Simulation summary

In the lab, Dy2O3 (Ia-3) shows a formation enthalpy of -1863.1 kJ/mol (298 K).
Task: estimate the DFT (r2SCAN) result for Dy2O3 (P-3m1).
Answer: formation energy -3.9 eV per atom

Q: What does r2SCAN+rVV10 give for CsCdAl2As3 (Ama2)?
A: The formation energy is -0.6 eV per atom.

Q: What does DFT (r2SCAN) give for Co$_{2}$Mo$_{3}$Si$_{3}$ (Pm)?
A: The formation energy is -0.3 eV per atom.

When MnO2 (Pnma) is measured, the formation enthalpy is -520.1 kJ/mol (orthorhombic, 298 K).
Q: What does r2SCAN+rVV10 give for ramsdellite MnO2 (Pnma)?
A: The formation energy is -2.1 eV per atom.

Q: What does r2SCAN+rVV10 give for LiMgTe$_{3}$Y (P6$_{3}$22)?
A: The formation energy is -1.3 eV per atom.

Q: What does DFT (PBEsol) give for Li6Zn6V5SbO24 (P1)?
A: The formation energy is -2.1 eV per atom.

Q: What does DFT (r2SCAN) give for half-Heusler NbCoSb (F-43m)?
A: The formation energy is -0.2 eV per atom.

Q: What does DFT (r2SCAN) give for F$_{3}$O$_{6}$SbTa$_{2}$ (C2)?
A: The formation energy is -2.8 eV per atom.

Task: estimate the r2SCAN+rVV10 result for Br$_{12}$Ge$_{3}$Sc$_{2}$ (P31m) (nonmagnetic calculation).
Answer: formation energy -1.2 eV per atom

Task: estimate the r2SCAN+rVV10 result for GdIn$_{13}$Se$_{21}$ (P3).
Answer: formation energy -0.8 eV per atom

Q: What does hybrid DFT (HSE06) give for BiP$_{9}$ (P2$_{1}$/c)?
A: The formation energy is 0.0 eV per atom.

Q: What does DFT (r2SCAN) give for YSi2 (P42/mmc)?
A: The formation energy is -0.6 eV per atom.

Q: What does DFT (r2SCAN) give for Be$_{2}$GaGeN$_{5}$Si (C222$_{1}$)?
A: The formation energy is -1.0 eV per atom.

Q: What does DFT (r2SCAN) give for NbCoAl (Cmcm)?
A: The formation energy is -0.4 eV per atom.

Task: estimate the r2SCAN+rVV10 result for S$_{6}$Ta$_{3}$Ti (Pmma).
Answer: formation energy -1.4 eV per atom

Task: estimate the DFT (r2SCAN) result for Hg$_{2}$In$_{4}$Pd$_{5}$ (I4/mmm).
Answer: formation energy -0.4 eV per atom